First-principles data

| crystal | symmetry | theory | lattice thermal conductivity at 300 K by Slack's formula [W/(m K)] |
|---|---|---|---|
| nickel oxide (Ni17O24) | P2/m, No. 10 | Slack's formula on r²SCAN+U's elastic constants | 5.3 |
| Cs4NiPdSbP3 | Amm2 | Slack's formula on r²SCAN's elastic constants | 0.4 |
| rubidium tin oxide (Rb4SnO4) | P212121, No. 19 | Slack's formula on r²SCAN's elastic constants | 0.3 |